Formula & Symmetry & System & Functional & Mean in-plane stress, positive in tension [GPa] \\
\hline
HgGeSe & Pmn21 & +2.4% biaxial strain in the (001) plane & DFT (LDA) & 1.990 \\
foordite Nb$_2$O$_6$Sn & - & +4.5% equibiaxial strain in (001) & DFT (r2SCAN) & 8.807 \\
zeta′-Au$_5$Sn & - & +1.5% equibiaxial strain in (0001) & hybrid DFT (HSE06) & 1.727 \\
Ba$_5$S$_6$Sn & C2/m, no. 12 & -3% equibiaxial strain in (100) & DFT (r2SCAN) & -2.245 \\